DFT results

Task: estimate the r²SCAN result for NaCa4Ag2Te6 (space group No. 164).
Answer: volume 30.9 Å³/atom

Q: What does r²SCAN+U give for CaMnGaO4 (space group Pmc21)?
A: The volume is 10.6 Å³/atom.

Q: What does r²SCAN+rVV10 give for Ca7YCu6O12Cl4 (space group No. 38)?
A: The net magnetic moment is 0.00 μB/atom.

Q: What does QSGW with the vertex give for calcium phosphide (space group No. 12)?
A: The band gap by QSGW with the vertex is 2.95 eV and the least direct gap by QSGW with the vertex is 2.95 eV.

Task: estimate the HSEsol result for delafossite copper gallium oxide (space group No. 166).
Answer: net magnetic moment 0.00 μB/atom

Task: estimate the r²SCAN result for (CO2)(TeF6) (space group No. 2).
Answer: electronic permittivity by r2SCAN 1.97

Q: What does r²SCAN give for H at an interstitial site (H_i) in Na8Ca2Zr26N39 (space group No. 1)?
A: The volume that one added H atom takes up is -1.6 Å³ and the change of the cell's net moment with one H atom added is 0.00 μB.

Task: estimate the HSE result for BaSrTa2O7 (space group Immm).
Answer: net magnetic moment 0.00 μB/atom

Q: What does r²SCAN give for the (102) surface of RuPt (space group P4/mmm)?
A: The work function is 4.94 eV.

Task: estimate the r²SCAN+U result for VBO4 (space group No. 152).
Answer: shear modulus 40 GPa and Young's modulus 88 GPa

Q: What does r²SCAN give for YPa3N4 (space group No. 129)?
A: The density is 11.60 g/cm³, the energy above competing phases is 9 meV/atom, the cohesive energy is 7.13 eV/atom and the states at Fermi level is 0.49 per eV per atom.

Q: What does r²SCANh give for Ba31CaTi7SiN32 (space group No. 1)?
A: The volume is 20.8 Å³/atom.